Calculated properties

Task: estimate the MACE-MPA-0 (machine-learned potential) result for RbKNa$_4$H$_6$ (C2/m).
Answer: polycrystalline transverse sound velocity 2.413 km s⁻¹ and Debye temperature from elastic constants 304.8 K

Q: What does PBEsol give for Zn$_8$S$_6$TeSe (Pm)?
A: The polycrystalline transverse sound velocity is 2.602 km s⁻¹ and the Debye temperature from elastic constants is 316.3 K.

Task: estimate the PBEsol result for YSAt (P2$_1$/m).
Answer: polycrystalline transverse sound velocity 1.144 km s⁻¹ and Debye temperature from elastic constants 115.5 K

Q: What does r2SCAN give for B$_3$P$_2$Sb (Imm2)?
A: The polycrystalline transverse sound velocity is 5.583 km s⁻¹ and the Debye temperature from elastic constants is 765.4 K.

Q: What does SevenNet-0 (machine-learned potential) give for NbVRh2Pt2Zn2 (C222)?
A: The polycrystalline transverse sound velocity is 1.675 km s⁻¹ and the Debye temperature from elastic constants is 230.0 K.

Q: What does SevenNet-l3i5 (machine-learned potential) give for Rh10NiPt (I4/mmm)?
A: The polycrystalline transverse sound velocity is 2.723 km s⁻¹ and the Debye temperature from elastic constants is 376.6 K.

Task: estimate the r2SCAN result for MgCrBr6 (R-3).
Answer: polycrystalline transverse sound velocity 1.914 km s⁻¹ and Debye temperature from elastic constants 214.1 K

Q: What does LDA give for Ge$_3$C (P3m1)?
A: The polycrystalline transverse sound velocity is 3.187 km s⁻¹ and the Debye temperature from elastic constants is 416.3 K.

Task: estimate the PBEsol result for Ta$_4$C$_3$O (Pm$\bar{3}$m).
Answer: polycrystalline transverse sound velocity 3.377 km s⁻¹ and Debye temperature from elastic constants 505.4 K

Task: estimate the PET-OMAD-S (machine-learned potential) result for W$_3$P$_2$N (R32).
Answer: polycrystalline transverse sound velocity 2.786 km s⁻¹ and Debye temperature from elastic constants 396.7 K

Task: estimate the PET-OMat-S (machine-learned potential) result for BaCa$_3$BiTe$_2$Br (Immm).
Answer: polycrystalline transverse sound velocity 1.937 km s⁻¹ and Debye temperature from elastic constants 193.6 K

Q: What does PBEsol give for TaZr$_2$Mn (Immm)?
A: The polycrystalline transverse sound velocity is 2.275 km s⁻¹ and the Debye temperature from elastic constants is 293.1 K.